compound & system & method & remark & (+1/0) charge transition level above the VBM of amorphous Al2O3 [eV] \\
\hline
an O vacancy with added H near the interface of amorphous Al2O3 on amorphous SiO2 & 2.6 Å into the amorphous Al2O3 from interface 1 & DFT (r2SCAN) & one site in one model; a metastable level in HSE06; the glass itself may hold the carrier; includes a wider rearrangement of the stack; the same calculation in HSE06 missed its lab check & 4.12 \\